Calculated properties

Crystal; Space group; Theory; Lowest zone-centre optic mode frequency (negative when imaginary) [1/cm]
Ba2SnO2Te2; P21/m; SevenNet-0 (machine-learned potential); 25.91